MgWFe4 (space group F-43m) / r²SCAN / abs(m_spin) on W (SOC) 0.99 Bohr magnetons / abs(m_spin) on Fe (SOC) 2.39 Bohr magnetons / net spin magnetic moment including spin–orbit interaction 7.81 μB per formula unit